r2SCAN+SOC run on cubic FeSnW (F-43m) finished: valence-band spin splitting = 0.00 meV, linear-in-k valence-band spin-splitting parameter = 0.08 eV Å, spin-splitting energy ΔE (CB) = 0.00 meV, linear spin-splitting coefficient of the conduction band = 0.13 eV Å
r2SCAN+SOC run on C9H10BrIO (P-1) finished: valence-band spin splitting = 0.00 meV, linear-in-k valence-band spin-splitting parameter = 0.00 eV Å, spin-splitting energy ΔE (CB) = 0.00 meV, linear spin-splitting coefficient of the conduction band = 0.00 eV Å
r2SCAN+SOC run on monoclinic ClI2Y2 (C2/m) finished: valence-band spin splitting = 0.00 meV, linear-in-k valence-band spin-splitting parameter = 0.00 eV Å, spin-splitting energy ΔE (CB) = 0.00 meV, linear spin-splitting coefficient of the conduction band = 0.00 eV Å
r2SCAN+SOC run on Ag2Sb2S5 (P-1) finished: valence-band spin splitting = 0.00 meV, linear-in-k valence-band spin-splitting parameter = 0.00 eV Å, spin-splitting energy ΔE (CB) = 0.00 meV, linear spin-splitting coefficient of the conduction band = 0.00 eV Å
r2SCAN+SOC run on YAg2SbSe4 (P2/m) finished: valence-band spin splitting = 0.00 meV, linear-in-k valence-band spin-splitting parameter = 0.00 eV Å, spin-splitting energy ΔE (CB) = 0.00 meV, linear spin-splitting coefficient of the conduction band = 0.00 eV Å
r2SCAN+SOC run on In2Se3 (C2/m) finished: valence-band spin splitting = 0.00 meV, linear-in-k valence-band spin-splitting parameter = 0.00 eV Å, spin-splitting energy ΔE (CB) = 0.00 meV, linear spin-splitting coefficient of the conduction band = 0.00 eV Å
r2SCAN+SOC run on triclinic C20H12Cl2N2 (P-1) finished: valence-band spin splitting = 0.00 meV, linear-in-k valence-band spin-splitting parameter = 0.00 eV Å, spin-splitting energy ΔE (CB) = 0.00 meV, linear spin-splitting coefficient of the conduction band = 0.00 eV Å
r2SCAN+SOC run on tetragonal Ag2Br4Mg (I-42m) finished: valence-band spin splitting = 6 meV, linear-in-k valence-band spin-splitting parameter = 0.14 eV Å, spin-splitting energy ΔE (CB) = 0.00 meV